First-principles data

Within HSE12s, tetragonal ScPt2Ag [I4/mmm, #139] (on the lattice of ScPt2Zn) is found to have a theoretical band-gap energy of 0.00 eV. MgPb4Se2Te3 [R3m] was studied in r²SCAN, where its harmonic average of the effective mass of holes over crystal directions equals 0.720 m₀. rhombohedral NaLaIn2Cl6 [R3, #146] was studied in r2SCAN+SOC, where its enthalpy of formation equals -1.88 eV/atom. Within SOGGA, SrPdPt2O6 [Cmmm] (+4.5% biaxial strain in the (100) plane) is found to have a V/N of 12.7 Å^3/atom. Within LDA, rutile GeO2 [P42/mnm] (+3% shear strain between [001] and [100]) is found to have a strain energy per atom of 4.013 meV/atom and a shear stress component of 4.638 GPa. Within HSE06, trigonal In3Al3Sb2As4 [P3m1, #156] (at 4 GPa) is found to have a relative change in volume ΔV/V_0 of -5.718 %. Within PBEsol, rhombohedral ordered Cd0.75Zn0.25Se0.5Te0.5 [R3m, #160] is found to have a bulk modulus B_0 of 48 GPa. Within PBEsol+D3(BJ)+U, tetragonal CaZn2GaSi [I4mm, #107] (on the lattice of SrZn2GaSi) is found to have an electronic DOS in a window of about ±0.2 eV centered on the Fermi energy of 0.220 states/eV per atom.